SiMe3(NHSiMe3) adsorbed on Mo(110), with half a layer of O in threefold hollows (2×1), associative (non-dissociative) adsorption at 0.89 nm⁻² by r2SCAN+rVV10 -> shortest bond from adsorbate H to surface Mo 2.55 Å, largest change in C-H bond length on adsorption 0.012 Å, largest change in Si-C bond length on adsorption 0.011 Å